Ni3Ge2 in R-3m, (0001) surface, 18.3 Å film
functional: DFT (r2SCAN)
electronic DOS in a window of about ±0.2 eV centered on the Fermi energy: 0.574 states/eV per atom

tetragonal CoAuSn₄ in P4/mmm, no. 123
functional: BEEF-vdW
electronic DOS in a window of about ±0.2 eV centered on the Fermi energy: 0.487 states/eV per atom

tetragonal Ta₅W₄Cu in P4/mmm, no. 123
functional: SOGGA
electronic DOS in a window of about ±0.2 eV centered on the Fermi energy: 0.823 states/eV per atom

cubic BaBi₃ in Pm3̄m, no. 221
functional: r2SCAN+SOC
electronic DOS in a window of about ±0.2 eV centered on the Fermi energy: 0.634 states/eV per atom

monoclinic Ge₃Se₄ in C2/m, no. 12
functional: r2SCAN+SOC
electronic DOS in a window of about ±0.2 eV centered on the Fermi energy: 0.344 states/eV per atom

Nb₈V₂Mo, (100) surface slab, around 8 Å in thickness, indices relative to the ordered structure's axes
functional: mBEEF
electronic DOS in a window of about ±0.2 eV centered on the Fermi energy: 1.281 states/eV per atom

hexagonal ZrNi₂Si(101̄0) slab in P6₃/mmc, no. 194, slab thickness = 6.8 Å
functional: hybrid DFT (HSE06)
electronic DOS in a window of about ±0.2 eV centered on the Fermi energy: 0.462 states/eV per atom

tetragonal BaRh₂Zn₂(100) slab in I4/mmm, no. 139, slab thickness = 4.5 Å
functional: hybrid DFT (HSE06)
remark: doubtful
electronic DOS in a window of about ±0.2 eV centered on the Fermi energy: 0.418 states/eV per atom

monoclinic SrCa₃Zn(010) slab in Cm, no. 8, slab thickness = 8.2 Å
functional: DFT-PBEsol
electronic DOS in a window of about ±0.2 eV centered on the Fermi energy: 1.367 states/eV per atom

tetragonal BaRh₄Sn₆(001) slab in I4̄2m, no. 121, slab thickness = 4.8 Å
functional: hybrid DFT (HSE06)
electronic DOS in a window of about ±0.2 eV centered on the Fermi energy: 0.447 states/eV per atom

NiCuIn₄, (101) surface slab, t_film ≈ 7 Å, surface ∥ parent {111}_cubic, outermost In → Au
functional: DFT (r2SCAN)
electronic DOS in a window of about ±0.2 eV centered on the Fermi energy: 0.399 states/eV per atom

tetragonal IrGaAl₄(010) slab in I4₁/amd, no. 141, slab thickness = 8.4 Å
functional: r2SCAN+rVV10+SOC
electronic DOS in a window of about ±0.2 eV centered on the Fermi energy: 0.372 states/eV per atom

Heusler ScPd₂Sn(110) slab, slab thickness = 9.2 Å
functional: hybrid DFT (HSE06)
electronic DOS in a window of about ±0.2 eV centered on the Fermi energy: 0.467 states/eV per atom

orthorhombic Y₂AgSe(110) slab in Cmcm, no. 63, slab thickness = 11.7 Å
functional: HSEsol
electronic DOS in a window of about ±0.2 eV centered on the Fermi energy: 0.540 states/eV per atom

YNi2SiP in I4mm
functional: WC
electronic DOS in a window of about ±0.2 eV centered on the Fermi energy: 0.424 states/eV per atom

hexagonal Zr₃Pt₂PdZn₃(101̄0) slab in P6̄2m, no. 189, slab thickness = 12.4 Å
functional: DFT (LDA)
electronic DOS in a window of about ±0.2 eV centered on the Fermi energy: 0.730 states/eV per atom

monoclinic Ca₃Au₄Ge₂(001) slab in C2/m, no. 12, slab thickness = 15.9 Å
functional: hybrid DFT (HSE06)
electronic DOS in a window of about ±0.2 eV centered on the Fermi energy: 0.359 states/eV per atom

tetragonal Zr₂ZnIn(110) slab in P4/mmm, no. 123, slab thickness = 8.6 Å
functional: r2SCAN+D3(BJ)
electronic DOS in a window of about ±0.2 eV centered on the Fermi energy: 0.931 states/eV per atom

hexagonal ZrCuSn(112̄0) slab in P6₃mc, no. 186, slab thickness = 6.6 Å
functional: r2SCAN+D3(BJ)-ATM
electronic DOS in a window of about ±0.2 eV centered on the Fermi energy: 0.754 states/eV per atom

FeCoAl₂, (110) surface slab, approx. thickness 8 Å, Ni instead of the outermost Co
functional: DFT-PBEsol
electronic DOS in a window of about ±0.2 eV centered on the Fermi energy: 0.841 states/eV per atom
spin polarisation near the Fermi level: -37.31 %
highest spin magnetic moment among all atomic sites: 1.936 μB

orthorhombic Hf₃NbCN₂(010) slab in Imm2, no. 44, slab thickness = 9.0 Å
functional: DFT-PBEsol
electronic DOS in a window of about ±0.2 eV centered on the Fermi energy: 0.526 states/eV per atom

orthorhombic PdCu₅Zn₆(010) slab in Cmmm, no. 65, slab thickness = 11.4 Å
functional: DFT (r2SCAN)
electronic DOS in a window of about ±0.2 eV centered on the Fermi energy: 0.352 states/eV per atom

rhombohedral BaSrPtZn(112̄0) slab in R3m, no. 160, slab thickness = 6.7 Å
functional: DFT (LDA)
electronic DOS in a window of about ±0.2 eV centered on the Fermi energy: 0.700 states/eV per atom

tetragonal MnCo₈(001) slab in I4/mmm, no. 139, slab thickness = 3.5 Å
functional: DFT-PBEsol
remark: doubtful
electronic DOS in a window of about ±0.2 eV centered on the Fermi energy: 1.132 states/eV per atom

Ag5Al4 in I4/mmm, (110) surface, 12.3 Å film
functional: DFT-PBEsol
remark: doubtful
electronic DOS in a window of about ±0.2 eV centered on the Fermi energy: 0.308 states/eV per atom

tetragonal Ca₃Mg₄(101) slab in I4/mmm, no. 139, slab thickness = 11.1 Å
functional: vdW-DF-cx
remark: doubtful
electronic DOS in a window of about ±0.2 eV centered on the Fermi energy: 0.741 states/eV per atom

trigonal YScAu₂Ge₂(112̄0) slab in P3m1, no. 156, slab thickness = 6.5 Å
functional: DFT (r2SCAN)
electronic DOS in a window of about ±0.2 eV centered on the Fermi energy: 0.345 states/eV per atom

tetragonal Zr₄NiAg(101) slab in P4/mcc, no. 124, slab thickness = 8.2 Å
functional: DFT (r2SCAN)
electronic DOS in a window of about ±0.2 eV centered on the Fermi energy: 1.192 states/eV per atom

La3PSe2 in C2/m, (010) surface, 6.4 Å film
functional: HSE12s
electronic DOS in a window of about ±0.2 eV centered on the Fermi energy: 0.325 states/eV per atom

Sr2Pd4P3 in I-4m2, (100) surface, 8.4 Å film
functional: HISS
electronic DOS in a window of about ±0.2 eV centered on the Fermi energy: 0.361 states/eV per atom

trigonal ZrCl in P3̄m1, no. 164, two-dimensional structure, N = 3 layers
functional: DFT (LDA)
electronic DOS in a window of about ±0.2 eV centered on the Fermi energy: 0.563 states/eV per atom

monoclinic Pd₂Ag₅(001) slab in C2/c, no. 15, slab thickness = 7.3 Å
functional: DFT-PBEsol
remark: doubtful
electronic DOS in a window of about ±0.2 eV centered on the Fermi energy: 0.300 states/eV per atom